First-principles data

- clean Ge(001)-2x1, reaction GeH3CH3(g) → GeH2CH3* + H* (dissociative adsorption) at the two atoms of one dimer (bare Ge and bare Ge), 2.56 nm² surface cell: HSE06-D3(BJ)//r²SCAN+rVV10 (remark: r2SCAN+rVV10 missed its lab check on barriers) activation energy with respect to the adsorbed reactant 0.72 eV, TS energy vs. separated reactants 0.05 eV, reverse barrier height Eb,rev 1.88 eV, energetic span δE, max(Ej − Ei) with state j after state i 0.72 eV
- F-covered amorphous SiO2 (4.1 F atoms/nm²), ligand transfer F* + BBr3 → Br* + BFBr2, which hands Br to a top Si atom (originally bonded to 3 O and 1 F), 1.45 nm² surface cell: rev-vdW-DF2//r²SCAN+rVV10 (remark: r2SCAN+rVV10 missed its lab check on barriers; one patch of a glass that a learned potential made; the surface is metastable, as it has a lower form) reaction barrier with respect to the adsorbed reactant 1.53 eV, ETS relative to the separated reactants 1.10 eV, reverse barrier from the adsorbed products 1.37 eV, max_(i<j) (Ej − Ei) along the reaction path, including desorption 1.53 eV